| Compound | Space group | System | Functional | Remark | Result |
|---|---|---|---|---|---|
| Y3Ni8Ag | R3m | scandium replacing yttrium (Sc(Y)) (next to 12 Ni and 4 Y), 1 in 9 | BEEF-vdW | - | density of electronic states g(E) within roughly 0.4 eV on either side of the Fermi level 0.851 states/eV per atom |
| BaPd2GeAs | I4/mmm | neutral germanium on the arsenic site (Ge(As)), 30-atom cell, from the pure elements | r2SCAN-L | doubtful: it includes the strain energy of another functional's geometry | formation energy 0.49 eV |
| CuGaAl | P4/nmm | - | r2SCAN+D3(BJ) | - | cell volume per atom 15.4 Å³ per atom |
| HfNi4Al3 | R-3m | - | optB88-vdW | - | density of electronic states g(E) within roughly 0.4 eV on either side of the Fermi level 0.520 states/eV per atom |
| TaMoSi (10-10) | P-62m | 17.9 Å film | r2SCAN | - | vacuum work function 4.47 eV |
| Ca3Sb2P | P6_3 | - | r2SCAN+D4 | - | cell volume per atom 29.5 Å³ per atom |
| VP4 (001) | C2/m | 19.5 Å film | LDA | - | theoretical band gap 0.00 eV |
| ordered Hg0.2Mg0.1Zn0.7Se0.2Te0.8 | Cm | - | PET-OMat-S (machine-learned potential) | - | transverse sound velocity v_t of the polycrystalline aggregate 1.783 km/s; elastic Debye temperature θ_D 190.8 K |
| YSi2 | - | film with its surfaces parallel to the (110) planes, about 8 Å thick, with Lu for the outermost Y | PBEsol | - | vacuum work function 3.97 eV |
| CsCl-type IrAl | - | palladium replacing aluminum (Pd(Al)), 1 in 16 | SevenNet-0 (machine-learned potential) | - | substitution energy E_sub 1.86 eV |
| alpha-Mg2C3 (100) | - | 7.9 Å film | HSE06 | - | surface energy per unit area 1.45 J/m² |
| V3Mo (010) | Cmcm | 12.6 Å film | PBEsol | - | surface energy per unit area 2.84 J/m² |
| ScTa2Al4 | I4/mmm | titanium replacing tantalum (Ti(Ta)), 1 in 8 | PBEsol | - | substitution energy E_sub -0.27 eV |
| TaCu3Zn2 | P4/mmm | neutral Zn vacancy, 24-atom cell, from the pure elements | MACE-MPA-0 (machine-learned potential) | - | formation energy 1.18 eV |
| TiN3Cl3 | P-1 | O substituting for Cl (site 3 of 3), 16.7% O | LDA | - | theoretical largest eigenvalue gap in the neighborhood of the Fermi level 1.983 eV; theoretical highest occupied to lowest unoccupied eigenvalue gap 0.000 eV |
| Ti2Se3 | R-3c | (10-11) surface, 10.3 Å film | PBEsol | - | vacuum work function 5.03 eV |